First-principles data

An unsupported (111) film with a thickness of 1.1 nm, made of Rh in #225 (slab of 5 atomic layers, ordered Cl adlayer (8 atoms/nm²) on the top surface) was studied in PBEsol on rescaled r2SCAN geometries (remark: not checked against measurements; the adsorbed atoms are so close that they probably repel and overlap), where its E_ads per Cl atom (vs. ½ Cl2, negative = exothermic, ZPE excluded) equals -1.40 eV.